r²SCAN+rVV10 run on GexSn1−xSe (x = 0.25) (space group No. 62), substitutionally disordered alloy finished: mean nearest-neighbour Ge–Se distance = 2.57 angstrom, mean nearest-neighbour Sn–Se distance = 2.76 angstrom
r²SCAN+rVV10 run on Sc2Te2.688Se0.312 (space group No. 70), substitutionally disordered alloy finished: mean nearest-neighbour Sc–Te distance = 2.91 angstrom, mean nearest-neighbour Sc–Se distance = 2.74 angstrom
r2SCAN run on CdxMg1−xSiAs2 (x = 0.107) (space group No. 122), substitutionally disordered alloy finished: mean nearest-neighbour Cd–As distance = 2.65 angstrom, mean nearest-neighbour Mg–As distance = 2.62 angstrom
r2SCAN run on CuInxSc1−xO2 (x = 0.5) (space group No. 166), substitutionally disordered alloy finished: mean nearest-neighbour In–O distance = 2.18 angstrom, mean nearest-neighbour Sc–O distance = 2.13 angstrom
r²SCAN+rVV10 run on PbxMg1−xS (x = 0.491) (space group No. 225), substitutionally disordered alloy finished: mean nearest-neighbour Pb–S distance = 2.93 angstrom, mean nearest-neighbour Mg–S distance = 2.71 angstrom
r2SCAN run on RuxTi1−xO2 (x = 0.5) (space group No. 136), substitutionally disordered alloy finished: mean nearest-neighbour Ru–O distance = 1.98 angstrom, mean nearest-neighbour Ti–O distance = 1.96 angstrom
r²SCAN+rVV10 run on HfSe1.5S1.5 (space group P21/m), random alloy finished: mean nearest-neighbour Hf–Se distance = 2.75 angstrom, mean nearest-neighbour Hf–S distance = 2.68 angstrom, average NN distance d(Se–Se) = 2.35 angstrom, mean nearest-neighbour Se–S distance = 2.23 angstrom, average NN distance d(S–S) = 2.08 angstrom
r²SCAN+rVV10 run on MgSe0.489S0.511 (space group F-43m), random alloy finished: mean nearest-neighbour Mg–Se distance = 2.55 angstrom, mean nearest-neighbour Mg–S distance = 2.46 angstrom